[r2SCAN on HSE06 geometries] wurtzite gallium nitride in #186, Mg_{Ga}–Vac_{N} center, charge +1, spin 1/2, about Cs symmetry, nucleus: Ga with 3 N at 1.89 to 1.90 Å, with the most spin, mean of 2 alike (remark: this charge is never the stable one; the isotropic part lacks core polarization; in a test radical the isotropic part was over 25% off the all-electron value): Fermi contact term for ⁶⁹Ga = 104 MHz, dipolar hyperfine coupling T(⁶⁹Ga) (A∥ = A_iso + 2T) = 32.6 MHz